Calculated properties

According to DFT (PBEsol), luzonite Al0.25Ga0.75As has a maximum zone-centre phonon frequency ω_max of the modelled cell of 355.2 1/cm and a GaAs–AlAs mixing energy (F-43m endmembers as reference) of 3.286 meV/atom.